Calculated properties

TaPt₂Pd (Pmmn, No. 59), +1.6% isotropic strain within the (001) plane | r2SCAN | average DOS within approximately ±0.2 eV of the Fermi level: 0.428 states/eV per atom | strain energy: 10.69 meV per atom | average in-plane normal stress (+ tensile, − compressive): 6.608 GPa
SnBiSe₂ (P2₁/m, No. 11) | OFR2 | average DOS within approximately ±0.2 eV of the Fermi level: 0.294 states/eV per atom
AuMnO₂ (R-3m, No. 166) | r2SCAN | average DOS within approximately ±0.2 eV of the Fermi level: 0.427 states/eV per atom | average vF: 2.430 10⁵ m/s | spin polarisation near the Fermi level: 100 % | largest local spin magnetic moment μ_spin: 3.889 Bohr magnetons
Ru₃AgCu₄ (P2/m, No. 10), constrained to the Co₃AgCu₄ lattice | PBEsol | average DOS within approximately ±0.2 eV of the Fermi level: 0.892 states/eV per atom
Ir3Pt4Cu (P4/mmm) | r2SCAN+rVV10 | average DOS within approximately ±0.2 eV of the Fermi level: 1.256 states/eV per atom
NbCu₂ (Immm, No. 71) | LDA | average DOS within approximately ±0.2 eV of the Fermi level: 0.493 states/eV per atom | average vF: 4.137 10⁵ m/s
Sb₂Te₃ (R-3m, No. 166) | r2SCAN+D4 | average DOS within approximately ±0.2 eV of the Fermi level: 0.274 states/eV per atom
TaMoAuAl5 (Pmm2), +1% biaxial strain in the (100) plane, other dimensions held | r2SCAN | average DOS within approximately ±0.2 eV of the Fermi level: 0.280 states/eV per atom | strain energy: 3.215 meV per atom | average in-plane normal stress (+ tensile, − compressive): 3.256 GPa
Sr4Al5Sn (Amm2) | PBEsol | average DOS within approximately ±0.2 eV of the Fermi level: 0.565 states/eV per atom
BaCaHg2As2 (P-3m1) | LDA | average DOS within approximately ±0.2 eV of the Fermi level: 0.366 states/eV per atom
Ru2AgCu4 (R3m), +0.75% biaxial strain in the (0001) plane | r2SCAN | average DOS within approximately ±0.2 eV of the Fermi level: 0.810 states/eV per atom | strain energy: 1.691 meV per atom | average in-plane normal stress (+ tensile, − compressive): 2.871 GPa
Cu₂Au₆In (Immm, No. 71) | HSE06 | average DOS within approximately ±0.2 eV of the Fermi level: 0.252 states/eV per atom